Computed values

crystal, symmetry, case, functional, remark, result
monoclinic ZrO2, P21/c, "Nb on Zr's site next to interstitial F, charge -2, spin 1, about C1 symmetry, nucleus: O with 3 Zr at 2.14 to 2.22 Å and 1 Nb at 2.22 Å, 2.22 Å from the atom with the most spin", hybrid DFT (HSE06), -, isotropic hyperfine parameter a for ¹⁷O 1.68 MHz; ¹⁷O dipolar hyperfine coupling T (A∥ = a_iso + 2T) 1.46 MHz; ¹⁷O quadrupole coupling constant -0.78 MHz; η_EFG 0.55; Voronoi spin population of the atom 0.058 electrons; p contribution to the site's PAW-sphere spin magnetisation 0.010 electrons
Zn at the Rh(111)/3C-SiC(111) coincidence interface with Si-terminated SiC, -, "Γ = 1/0.75 atoms/nm², 4:3 interface supercell, twisted by 30°, SiC lattice strained 0.7% and 0.7%", RPBE, "not checked against measurements; an idealized interface, with no sites tried inside the SiC", "ΔE_seg for the most stable segregation site, bulk Rh substitutional reference (negative = attractive) -0.15 eV"
interstitial H near the interface of Hf0.5Zr0.5O2/SiO2 on Si(001), -, "0.7 Å into the amorphous SiO2 from interface 1, the upper (001) face of Si against SiO2, bonded to 2 Si at charge +1, bonded to 1 Si at charge -1", HISS, one site in one model; a metastable level in HSE06; its rebonding leaves an atom further out short of a bond; not converged with the cell's size; its depth differs with its charge; the same calculation in HSE06 missed its lab check, thermodynamic transition level ε(0/-1) relative to the Si valence band maximum 1.03 eV
the reaction C2H2* → 2 CH* on Al-terminated NiAl(100), -, -, harmonic transition-state theory on optB88-vdW//rev-vdW-DF2, the same calculation in rev-vdW-DF2 missed its lab check on barriers, "log10(k1/s⁻¹), forward step, T = 200 °C -6.2; log10(k1/s⁻¹), forward step, T = 300 °C -2.8; log10(k1/s⁻¹), forward step, T = 400 °C -0.3; log10 of the reverse rate constant in s⁻¹ at 300 °C, per site at unit coverages -5.0; log10 of the reaction probability per incident gas molecule at 300 °C 0.0"
borosilicate glass with four B to 15 Si (modelled as Si30B8O72), -, "one N2 molecule, at one cell's bottleneck, in a ring of 7 Si, 3 B and 10 O atoms, centred 2.42 Å from the nearest atom of the undisturbed glass, closest contact N to B 2.66 Å", PBE0-D3(BJ) on r²SCAN+rVV10 geometries, not checked against measurements; the glass is a bond-switching model, "Ea for permeation (highest transition state on the easiest route through the glass vs. the free gas) 0.40 eV; activation energy for diffusion, from the most stable site to the top of the easiest path through the glass 0.72 eV"
bare bixbyite In₂O₃(111) slab, -, "etch step SOCl2(g) → Cl (on 2 In) + SOCl (on 1 In and 1 O), with the surface's In-O parted (SOCl2 breaking its S-Cl bond), simulation cell of 1.78 nm²", r²SCAN+rVV10, charges from the smooth valence density, sum of the Bader charges of the atoms from the gas phase at the TS -0.22 e; total Bader charge of the gas-derived atoms in the adsorbed product state -0.09 e
reaction Hf(N(CH3)2)Cp(NH)* → HfCp(NH)* + N(CH3)2* on Hf/N-terminated HfN(100), -, -, harmonic transition-state theory on rev-vdW-DF2, this method missed its lab check on barriers, "log10(k1/s⁻¹), forward step, T = 200 °C -1.0; log10(k1/s⁻¹), forward step, T = 300 °C 1.5; log10(k1/s⁻¹), forward step, T = 400 °C 3.3; log10 of the reverse rate constant in s⁻¹ at 300 °C, per site at unit coverages 6.0"
ruthenium aluminide, Pm3̄m, "I bound to the Ru vacancy, I with 7 Ru and 7 Al neighbors, one Al leaving its site to form the antisite Al_Ru", DFT (r2SCAN), "not checked against measurements; the lowest interstitial has a host atom off its site, which may take a high barrier to reach; the small cell strains the interstitial, raising its energy", vacancy trapping energy of interstitial iodine neglecting zero-point energy (positive when trapping is favorable) 6.26 eV; vacancy trapping energy of interstitial iodine with zero-point correction (positive when trapping is favorable) 6.26 eV
"hydroxylated β-Ga2O3(010), with 5.8 terminal OH and 5.8 bridging OH per nm²", -, "surface O atom (bonded to 2 Ga, and to Ga of the adsorbate; 1.7 Å below the adsorbate-free surface's top heavy atom) beside the adsorbed product of the step O-H* + GaEt3 → O-GaEt2* + C2H6, coverage 0.73 per nm²", r²SCAN ΔSCF on r²SCAN+rVV10 geometries, "its lab check passed, but had no case like this; the product may have lower forms", "O 1s BE (vs. E_vac of the adsorbate-free surface, one-point calibration to experiment) 535.91 eV; EB(O 1s) − EB(substrate O 1s) 0.17 eV; initial-state contribution to the O 1s core-level shift relative to the substrate peak 0.20 eV; relaxation contribution to the O 1s chemical shift with respect to the substrate peak -0.03 eV"
amorphous Ga-Zn oxide (Ga:Zn = 5:1), -, "O atom (bonded to 3 Ga at 1.84 to 1.92 Å), defect-free, quenched sample 4", LAK on r²SCAN geometries, such values missed their lab check; a learned potential made the glass, ¹⁷O quadrupolar coupling constant C_Q 5.93 MHz
W_4 cluster on the bare (0001) surface of hexagonal La₂O₃, -, "most stable cluster geometry obtained, surface reaction not included", HSE06+D3(BJ)//r²SCAN+rVV10, the same calculation in r2SCAN+rVV10 missed its lab check, "Eb/n relative to isolated adatoms (positive = attractive) 2.66 eV; average energy per atom needed to remove all atoms of the cluster from the surface to vacuum as free atoms 4.86 eV; fragmentation energy, N → 2 + 2 atoms, both fragments adsorbed 4.86 eV"
Ge(100)-(2×1):H with one H bonded to each Ge of every dimer, -, "band of the Ge-H stretch of GeH bonded to three Ge (one mode per cell) at the reacting site before the step Ge-H* + Hf(NEtMe)4 → Ge-NEtMe* + HfH(NEtMe)3, in-plane cell area of 1.3 nm²", rev-vdW-DF2, not checked against measurements, "integrated IR absorption intensity per cell, polarised along the surface normal 25 km/mol"
gaseous ScCl2(OtBu)⁺, -, "doublet, cation of: (tert-butoxo)dichloroscandium", ωB97X-D3(BJ), -, Sc(center)–Cl(ligand) distance 2.226 Å; interatomic distance d(Sc-O) 2.008 Å; bond angle ∠(Cl–Sc–Cl) 121 degrees; smallest ∠(Cl–Sc–O) 106 degrees; widest angle at scandium between Sc–Cl and Sc–O bonds 109 degrees
β-phase Si₃N₄ (0001) surface with areal densities of 6.0 NH₂/nm² and 6.0 NH/nm², -, "band of the symmetric Si-C stretch of CH3 bonded to Si (mixed with the symmetric Si-N stretch of NH bonded to two Si; 2 modes per cell) at the reacting site after the step N-H* + SiMe3(NMe2) → N-SiMe2(NMe2)* + CH4, in-plane cell area of 1.5 nm²", r²SCAN+rVV10, such values missed their lab check in r2SCAN+rVV10; the product may have lower forms, harmonic freq. (intensity-weighted avg.) 692 1/cm
low-cristobalite SiO₂(101) (single-silanol coverage: 4.9 nm⁻²), -, "band of the symmetric C-H stretch of CH3 bonded to C (one mode per cell) at the reacting site after the step O-MoCl4* + BEt3 → O-MoEtCl3* + BEt2Cl (earlier: MoCl5 binds at O-H and loses Cl as HCl), in-plane cell area of 1.6 nm²", r²SCAN+rVV10, such values missed their lab check in r2SCAN+rVV10; the product may have lower forms, harm. freq. 2990 1/cm; Morse-corrected vibrational frequency 2864 1/cm; harmonic frequency with H replaced by D 2149 1/cm
niobium disilicide, P6₂22, aluminum on the niobium site (Al_Nb), RPBE on r²SCAN geometries, not checked against measurements, "Al impurity formation energy, referenced to bulk Al and bulk Nb 3.05 eV"
an adlayer of atomic N on Al-terminated Ni2Al3(10-11), -, 1.21 nm² cell, rev-vdW-DF2, not checked against measurements; lies above a mixture of thinner and denser layers in rev-vdW-DF2, "average formation energy per adsorbed species at 6.6 per square nanometre, relative to N₂ in the gas phase -1.63 eV; average formation energy per adsorbed species at 8.3 per square nanometre, relative to N₂ in the gas phase -1.50 eV"
ruthenium metal, P6₃/mmc, "Ti-F complex (substitutional Ti and off-center substitutional F on two Ru sites), 96-site cell, d_pair = 1.98 Å, site-to-site distance 2.65 Å, 2 host neighbors in common, CN(F–Ru) = 2", RPBE on rescaled r²SCAN geometries, "the same calculation in r2SCAN missed its lab check on indium's pairs in Cu and Ag; may include binding to the vacancy beside F; the interaction reaches far, so further shells and periodic images may matter", binding energy (positive for attraction) 0.907 eV
GeH4 adsorbed on bare Cu(100), -, "coverage 0.99 per nm², reacted: split into GeH3 (on Cu) and H (on Cu), 1 Ge-H bond opened", rev-vdW-DF2, the same calculation in r2SCAN+rVV10 missed its lab check, "adsorption energy with surface reaction, referenced to the gas-phase molecule (exothermic negative) -1.05 eV"
"In silicate In-O scission by H₂O₂(aq) (cluster model In(OH)₂(H₂O)-OSi(OH)₃, no O-O scission)", -, "plus 3 explicit H2O, etchant conc. 1 M, route beginning with attachment of the incoming group to the metal", ωB97M-V/SMD//B3LYP-D4, "this method missed its lab check; includes the metal's uptake of water; the metal may hold too few waters; forms with a further bridge, which can be much lower, were left out", "relative electronic energy of intermediate 3 (bond intact, new non-water group bound to the metal) vs. separated reactants -79.3 kJ/mol; electronic energy of the product complex relative to the isolated reactants -83.4 kJ/mol"
pristine Ir(111), -, "ordered monolayer of the alkyne C20H38 (R-C≡CH → RCC* + ½ H2, R = octadecyl), surface density 5.24 molecules per nm², 1 in each cell", rev-vdW-DF2, this kind of calculation missed its lab check; such changes were mostly too negative, ΔΦ -2.63 eV
"thermal ALD of Rh on Rh(111) from [RhCl(CO)2]2, then SiH4", -, "doses: 10 Pa for 2 s then 100 Pa for 10 s, with 5 s purges", a mean-field microkinetic model on RPBE//rev-vdW-DF2 (worse than guessing on published processes), "this model missed its lab check; the model has no sink for the precursor's carbon, so any that stays limits growth; some by-products' volatility is assumed; unlimited, CVD-like growth from an endless supply of gas", net growth per cycle (GPC) of Rh at 300 °C 580 atoms/nm²
N on O's site in amorphous In-Zn oxide (In:Zn = 1:2), -, -, HISS, "a learned potential made the glass; not checked against measurements, and a related check on crystals missed; a single hole may be bound too weakly", σ of ε(+1/0) over sites 0.50 eV; standard deviation across defect sites of the +1/0 thermodynamic transition level measured from the valence band edge 0.50 eV
ligand-exchange pathway from RuCl₂(CO)₃ + Zn(C₂H₅)₂ to Ru(C₂H₅)Cl(CO)₃ + Zn(C₂H₅)Cl in the gas phase, -, -, ωB97X-D3(BJ), -, internuclear separation of the reacting Ru–Cl bond in the first reactant 2.31 Å; Ru–Cl Mayer bond order in the first reactant (reacting bond) 0.95; Hirshfeld charge q_Ru in reactant 1 0.39 e; reacting Zn-C bond distance in reactant 2 1.96 Å; Mayer's bond order for the reacting zinc-carbon bond in the second-listed reactant 0.97; Hirshfeld charge of the zinc atom in the second reactant 0.48 e